First-principles data

amorphous SiO₂ with 4.1 OH/nm², reaction O-H* + Mo(NtBu)2(NMe2)2 → O-Mo(NtBu)2(NMe2)* + HNMe2 (Mo(NtBu)2(NMe2)2 = bis(tert-butylimido)bis(dimethylamido)molybdenum) at a full inhibitor layer of butylphosphonic acid (bound by BuPO3H2 + OH* → PC4H10O3* + H2O; 3.4 per nm²), less one molecule per cell,, 1.45 nm² periodic slab model; HSE06-D3(BJ)//r2SCAN+rVV10 (remark: not checked against measurements; one patch of a glass that a learned potential made; the slab has a lower form); reaction energy (from the separated reactants to the adsorbed products) -0.18 eV; reaction energy (from the separated reactants to the separated products) 0.90 eV
W (110), bare, reaction [S]* + SiH(NMe2)3 → NMe2* + [S]SiH(NMe2)2* (SiH(NMe2)3 = tris(dimethylamino)silane) at a full inhibitor layer of butanethiol (bound by BuSH → C4H9* + S* + ½ H2; 2.7 per nm²), 1.48 nm² periodic slab model; r2SCAN+rVV10 (remark: not checked against measurements; the separated products may be too high); reaction energy (from the separated reactants to the separated products) 4.01 eV
reaction Nb(Cp)* + H* → Nb* + CpH* on Si-terminated NbSi2(10-12); r2SCAN+rVV10//rev-vdW-DF2 (remark: this method puts whole depositions too far uphill; the surface itself rearranges); reaction energy (each species adsorbed separately) 1.94 eV
chd ligand loss on Ru(0001) (RuO(chd)* → RuO* + chd*), chd: 1,3-cyclohexadiene; rev-vdW-DF2 (remark: this method puts whole depositions too far uphill); reaction energy (each species adsorbed separately) 0.16 eV